Q: What does RPBE//r2SCAN+rVV10 give for the etch step (*O)2Si(OH)2 + HF(g) + H2O(g) → (*O)SiF(OH)2 + *OH + H2O(g) (HF breaking the Si-O back bond, with H2O as the proton's relay) on hydroxylated α-quartz SiO2(0001) with 9.7 geminal silanols per nm² (1.44 nm² supercell) (remark: r2SCAN+rVV10 missed its lab check on barriers; a better way to the gas may need less)?
A: The overall barrier (largest rise from any state to a later one, desorption included) is 1.98 eV.

Q: What does ωB97M-V//ωB97X-D3(BJ) give for gaseous Hf(SiH3)4 (name: tetrakis(silyl)hafnium)?
A: The Hf 5d share of the extra electron's orbital in the relaxed anion is 85 %, the H 1s share of the extra electron's orbital in the relaxed anion is 8 %, the share of the extra electron's orbital in the relaxed anion that lies outside the free atoms' occupied shells is 7 % and the root-mean-square radius of the extra electron's orbital in the relaxed anion is 1.8 Å.

Q: What does LAK on r2SCAN geometries give for a Ga atom (bonded to 4 O; 3.54 Å from the defect) at an O vacancy holding one H (charge +1; as H on metal; the missing O was bonded to 3 In and 1 Zn; nearest metals Zn at 1.9 Å, In at 2.0 Å, In at 2.4 Å, In at 2.4 Å and Ga at 3.5 Å) in amorphous-phase InGaZnO4 (remark: such values missed their lab check; a learned potential made the glass)?
A: The quadrupole coupling C_Q of ⁷¹Ga is -13.4 MHz.

Q: What does RPBE//r2SCAN+rVV10 give for the etch step HBr(g) → Br (on 2 Zr) + H (on 1 O) (HBr splitting its H-Br bond, starting over Zr and O) on bare monoclinic ZrO2(001) (1.07 nm² cell) (remark: not checked against measurements; the surface is metastable, as it has a lower form)?
A: The reaction energy (from the separated reactants to the product) is -1.33 eV.

Task: estimate the r2SCAN result for the coherent twin boundary with (111) as the twin plane in C [Fd-3m] (p = 10×10²⁰ cm⁻³) (remark: not checked against measurements).
Answer: fault energy 121 mJ/m²

Q: What does transition-state theory on rev-vdW-DF2//r2SCAN+rVV10 give for the reaction [C4H7O2]* + MoO2Cl2 → Cl* + [C4H7O2]MoO2Cl at a full inhibitor layer of butanoic acid (bound by nPrCOOH + NH2* → C4H7O2* + NH3; 4.3 per nm²), less one molecule per cell, on amorphous Si3N4 with 4.3 NH2 and 4.3 NH per nm² (1.16 nm² cell, gas at 10 Pa) (remark: not checked against measurements; an unconfirmed saddle; its edge-sharing tetrahedra may be unusually reactive; one patch of a glass that a learned potential made; the slab has a lower form; with estimated vibrations)?
A: The log10 of the rate constant of the reaction from the adsorbed state in s⁻¹ (400 °C) is 0.8.

Task: estimate the PBEsol result for Pca2_1 HfO2:(Al,Si) with 6.25% Al and 3.12% Si on the cation sublattice and 1.56% charge-compensating V_O on the O sublattice (fully relaxed (zero stress), one Hf29Al2SiO63 SQS realization, single ferroelectric domain, Voigt axes 1 ∥ long lattice vector and 3 ∥ P counted from fluorite) (remark: not checked against measurements; uncertain, as one strain is very soft).
Answer: piezoelectric constant d33 -2.8 pm/V, piezoelectric constant d31 -4.2 pm/V, piezoelectric constant d32 -2.0 pm/V, piezoelectric constant d15 -22.0 pm/V and piezoelectric constant d24 12.9 pm/V

Q: What does PBE0-D3(BJ) give for the gas-phase reaction Mo(CH2CHCH2)4 → Mo(CH2CHCH2)3 + CH2CHCH2 (remark: not checked against measurements)?
A: The reaction enthalpy at 298 K is 185.6 kJ/mol and the reaction entropy at 298 K and 1 bar is 240 J/(mol K).

Task: estimate the rev-vdW-DF2//r2SCAN+rVV10 result for the reaction MoOCl4 → MoOCl3* + Cl* at a full inhibitor layer of 3-hexyne (bound by hexyne → C6H9* + ½ H2; 3.4 per nm²), less one molecule per cell, on W(110) (clean surface) (surface cell area 1.48 nm²) (remark: not checked against measurements; its electronic state is in doubt).
Answer: reaction energy (from the separated reactants to the adsorbed products) -4.92 eV

Q: What does r2SCAN give for Mn impurity at the Sigma 11 (113) symmetric tilt boundary about [1-10] in fcc Cu (replacing copper 1.2 Å from the grain-boundary plane, one solute atom for every 0.85 nm²) (remark: this method missed its lab check)?
A: The segregation energy from a substitutional site in bulk Cu (negative if bound) is -0.02 eV.

Q: What does r2SCAN give for C segregant at the N-terminated Ir(111)/WC-type TaN(0001) coincidence interface (most energetically favourable site, 1 impurity atom per 1.02 nm², cell matching 16:13, misorientation 13.9°, strain on TaN 2.7%/2.7%) (remark: an idealized interface, with no sites tried inside the TaN)?
A: The shortest C-Ir distance from the solute is 1.90 Å, the shortest C-N distance from the solute is 2.57 Å, the Bader charge of the C solute is -0.34 e and the Voronoi volume of the C solute is 13.6 Å³.

Q: What does r2SCAN+rVV10//rev-vdW-DF2 give for the reaction Mo(CH2CHCH2)Cp(CO)2* → Mo(CH2CHCH)Cp(CO)2* + H* on Mo(110) precovered with 4.6 H per nm² (supercell area of 1.75 nm²) (remark: the same calculation in rev-vdW-DF2 missed its lab check on clean surfaces' barriers)?
A: The energy of the transition state relative to the gas-phase reactant is -5.16 eV and the energy of the transition state less that on the clean surface, both relative to the gas is -0.32 eV.